With r²SCAN+rVV10, we obtain for a free-standing (111) slab of polar orthorhombic (Pca21) HfO2 with 2 cation layers (polar axis c, bare) (remark: not checked against measurements; includes the effect of the field from its faces' net charge) a surface excess energy per unit area relative to the parent crystal, averaged over both sides of 1.603 J m⁻² and a relative energy ΔE referenced to monoclinic P21/c bulk of 1168.6 meV per cation.
With r²SCAN+rVV10, we obtain for a free-standing (001) slab of polar orthorhombic (Pca21) Hf0.5Zr0.5O2 with 3 cation layers (polar axis c, Hf and Zr in alternate planes, 1×2 cell, with 1 × (O²⁻ added on the positive face and O²⁻ taken off on the negative face) per 53 Å² cell, faces named by its polarization as cut) (remark: not checked against measurements; the film left that phase as it relaxed, and what it became depends on the search) a surface excess energy per unit area relative to the parent crystal, averaged over both sides of 1.758 J m⁻², a relative energy ΔE referenced to monoclinic P21/c bulk of 1006.7 meV per cation, an energy change ΔE on adding charges to the faces of the bare film, per pair (negative if exothermic) of -5.194 eV and an E_vac at the face with positive polarisation charge referenced to E_vac at the face with negative polarisation charge of 0.44 eV.
With one-shot HSE06 on r²SCAN+rVV10 orbitals and geometries, we obtain for a free-standing (111) film of 5 cation layers cut from cubic P-43m ZrO2 (with 4 H2O taken up on each face per 45 Å² cell) (remark: not checked against measurements; the film left that phase as it relaxed, and what it became depends on the search) a surface excess energy per unit area relative to the parent crystal and gaseous H2O at 0 K, averaged over both sides of -0.299 J m⁻² and an E − E_ref (ref.: bulk monoclinic P21/c with isolated H2O at 0 K) of 42.3 meV per cation.